{"compound": "InTe (indium(II) telluride)", "space_group": "C2/m", "method": "r2SCAN+rVV10", "EFG V_zz (In) [×10²¹ V/m²]": -12.5, "asymmetry parameter η of the In EFG tensor": 0.29, "absolute value of eQV_zz/h at the indium nucleus [MHz]": 233, "In NQR frequency ν_NQR (highest line) [MHz]": 38.5, "EFG V_zz (Te) [×10²¹ V/m²]": -12.8, "asymmetry parameter η of the Te EFG tensor": 0.54}